Simulation summary

The (100) surface of HfSbTe (space group Immm, no. 71) (3.8 Å slab) was studied in AM05, where its EA equals 3.94 eV.
The (100) surface of Na3BrI2 (space group Immm, no. 71) (11.0 Å slab) was studied in HSEsol, where its EA equals 2.16 eV.
An isolated sheet of Y2CBr2 (space group R-3m, no. 166) (number of layers: 2) was studied in HSEsol+SOC, where its EA equals 4.66 eV.
The (001) surface of calcium diselenite (CaSe2O5) (space group C2/c, no. 15) (10.7 Å slab) was studied in HSE, where its EA equals 2.39 eV.
A film, in (10-10) orientation, of MgCd2S3 (~10 Å slab cut parallel to {211} of the cubic parent structure, with Hg occupying the outermost Cd sites) was studied in N12-SX, where its EA equals 4.56 eV.
Within r2SCAN+D3(BJ), an isolated sheet of In3GaSe3S (space group Pm, no. 6) (number of layers: 1) (remark: doubtful) is found to have an EA of 4.08 eV.
The (110) surface of Cs2RbAsF6 (space group Fm-3m, no. 225) (13.3 Å slab) was studied in r2SCAN+rVV10, where its EA equals 0.77 eV.
Within rMS-RPBEl, the (010) surface of Fr2Na3Br5 (space group C2/m, no. 12) (4.7 Å slab) is found to have an EA of 1.04 eV.
Within HSE06+D3(BJ), an isolated sheet of ZrSHBr (space group R3m, no. 160) (number of layers: 1) (remark: doubtful) is found to have an EA of 4.30 eV.
Within HSE, the (100) surface of Cu2HfS3 (space group P21/m) (6.0 Å film) is found to have an EA of 3.75 eV.
Within HSE, the (010) surface of RbVCl6 (space group C2/m, no. 12) (6.9 Å slab) is found to have an EA of 5.95 eV.
Within GGA-PBEsol, the (100) surface of Ba2SbSnP (space group P2_1/m, no. 11) (14.7 Å slab) is found to have an EA of 2.80 eV.
An isolated sheet of InGaSTe (space group P-3m1, no. 164) (number of layers: 1) was studied in DFT-LDA (remark: doubtful), where its EA equals 5.17 eV.
The (11-20) surface of SnGe3Se3Te (space group R3m, no. 160) (8.1 Å slab) was studied in DFT-LDA, where its EA equals 4.31 eV.
Within HSE, the (010) surface of Ag2Au2AsF (space group Fdd2, no. 43) (7.1 Å slab) is found to have an EA of 5.18 eV.
The (100) surface of MgCd4O5 (space group I-4, no. 82) (7.8 Å slab) was studied in HSE, where its EA equals 5.03 eV.
The (001) surface of Ba3Si2As4 (space group C2/c, no. 15) (9.7 Å slab) was studied in HSE, where its EA equals 2.71 eV.
The (11-20) surface of Cd2Hg2STe3 (space group R3m, no. 160) (6.7 Å slab) was studied in HSEsol, where its EA equals 4.07 eV.
A sheet of SiSbSe3 (space group R-3) (1 layer) was studied in HSE06+D3, where its EA equals 4.07 eV.
Within DFT-LDA, an isolated sheet of Sn3S3Se2Te (space group Cm, no. 8) (number of layers: 2) (remark: doubtful: the smearing may have much effect on the result) is found to have an EA of 5.90 eV.
The (100) surface of InGaNSb (space group Pmn21) (9.6 Å film) was studied in GGA-PBEsol, where its EA equals 4.36 eV.
Within HISS, an iodine dopant on a bromine site (next to 2 Th) in a sheet of SrThBr6 (substitution level 1/24) is found to have an EA of 3.45 eV.
The (010) surface of CdHg2S3 (space group Cc, no. 9) (12.4 Å slab) was studied in PBEsol+D3(BJ), where its EA equals 4.95 eV.
Within DFT-LDA, a (100) film of Zn2Ge3O8 (about 10 Å thick (on the ordered crystal's own axes)) is found to have an EA of 4.51 eV.